Simulation summary

Pd₂Au₂Ag₃ (C2/m, no. 12), (001) surface plane, 12.5 Å film
functional: r²SCAN
density of states within about 0.2 eV of the Fermi level: 0.261 states/eV per atom

MnFeHfSi2 (I-4m2), (100) surface, 3.7 Å film
functional: HSE
density of states within about 0.2 eV of the Fermi level: 0.341 states/eV per atom
spin polarisation near the Fermi level: -26.69 %
largest spin moment on one atom: 3.538 μB

InAu₂Sb (P4/mmm, no. 123)
functional: PBEsol+D3(BJ)
density of states within about 0.2 eV of the Fermi level: 0.406 states/eV per atom
mean Fermi velocity: 10.48 10⁵ m/s

Pd₆Cu₂Ge (C2/m, no. 12), (001) surface plane, 15.4 Å film
functional: optB86b-vdW
density of states within about 0.2 eV of the Fermi level: 0.543 states/eV per atom

YPt₂Cu (I4/mmm, no. 139), (100) surface plane, 8.2 Å film
functional: HSE
density of states within about 0.2 eV of the Fermi level: 0.258 states/eV per atom

TaNi₄Ga (C2/m, no. 12), (010) surface plane, 11.7 Å film
functional: HSEsol
density of states within about 0.2 eV of the Fermi level: 0.398 states/eV per atom

AlSnS₂ (I4/mcm, no. 140), (100) surface plane, 15.6 Å film
functional: v2-sregTM
density of states within about 0.2 eV of the Fermi level: 0.155 states/eV per atom

Cu₃SbTe₄ (I4̄2m, no. 121), (100) surface plane, 9.0 Å film
functional: r²SCAN
remark: doubtful: the average over energy may be far from the value at the Fermi level itself, and can even change the other way
density of states within about 0.2 eV of the Fermi level: 0.605 states/eV per atom

Sc₂Ir₃Zn (P3̄m1, no. 164)
functional: BLYP
density of states within about 0.2 eV of the Fermi level: 0.341 states/eV per atom

Rh₅Ni₄ (I4/mmm, no. 139), (001) surface plane, 5.5 Å film
functional: GGA-PBEsol
density of states within about 0.2 eV of the Fermi level: 1.957 states/eV per atom
spin polarisation near the Fermi level: -2.67 %
largest spin moment on one atom: 0.392 μB

Ba₂Sr₃Pd (Immm, no. 71), (100) surface plane, 8.8 Å film
functional: BEEF-vdW
density of states within about 0.2 eV of the Fermi level: 1.022 states/eV per atom

Hf3S4Te2 (C2/m)
functional: HSE06+D3(BJ)
density of states within about 0.2 eV of the Fermi level: 0.043 states/eV per atom

VW2 (I4/mmm)
functional: HSE
density of states within about 0.2 eV of the Fermi level: 0.410 states/eV per atom
mean Fermi velocity: 7.406 10⁵ m/s

ZrS (zirconium monosulfide) (P4/nmm, no. 129), (100) surface plane, 12.5 Å film
functional: r²SCAN
density of states within about 0.2 eV of the Fermi level: 0.485 states/eV per atom

MnNi₃ (I4/mmm, no. 139), (100) surface plane, 5.3 Å film
functional: HSE
density of states within about 0.2 eV of the Fermi level: 0.245 states/eV per atom
spin polarisation near the Fermi level: -19.77 %
largest spin moment on one atom: 4.193 μB

TaNiP (Pnma, no. 62), (100) surface plane, 6.0 Å film
functional: GGA-PBEsol
density of states within about 0.2 eV of the Fermi level: 0.753 states/eV per atom